Calculated properties

With r2SCAN meta-GGA, we obtain for GeMoO5 in #46 an average volume per atom of 14.1 A^3/atom.